Simulation summary

r2SCAN gives Ca$_2$HfRh$_5$Si$_2$ (space group P4/mbm, no. 127) a number of 5d electrons per hafnium atom in filled states of 2.8, a mean energy of the filled hafnium 5d states measured from the Fermi level of -2.66 eV, a number of 4d electrons per rhodium atom in filled states of 8.5, a mean energy of the filled rhodium 4d states measured from the Fermi level of -2.87 eV, a number of 3p electrons per silicon atom in filled states of 2.8 and a mean energy of the filled silicon 3p states measured from the Fermi level of -4.30 eV. r2SCAN predicts that ordered YRh$_2$Ga$_{1.5}$Al$_{0.5}$ (space group P-4m2, no. 115) has a number of 4d electrons per yttrium atom in filled states of 1.8, a mean energy of the filled yttrium 4d states measured from the Fermi level of -2.69 eV, a number of 4d electrons per rhodium atom in filled states of 8.4, a mean energy of the filled rhodium 4d states measured from the Fermi level of -2.63 eV, a number of 4s electrons per gallium atom in filled states of 1.1 and a mean energy of the filled gallium 4s states measured from the Fermi level of -7.13 eV. r2SCAN predicts that Y$_3$Mg$_3$CuSn$_2$ (space group P-62m, no. 189) has a number of 5p electrons per tin atom in filled states of 3.6 and a mean energy of the filled tin 5p states measured from the Fermi level of -2.42 eV. r2SCAN gives La2Pt4GeSi3 (space group P-4m2) a number of 5d electrons per lanthanum atom in filled states of 2.2, a mean energy of the filled lanthanum 5d states measured from the Fermi level of -2.99 eV, a number of 4f electrons per lanthanum atom in filled states of 0.2, a mean energy of the filled lanthanum 4f states measured from the Fermi level of -2.39 eV, a number of 5d electrons per platinum atom in filled states of 8.9 and a mean energy of the filled platinum 5d states measured from the Fermi level of -4.18 eV.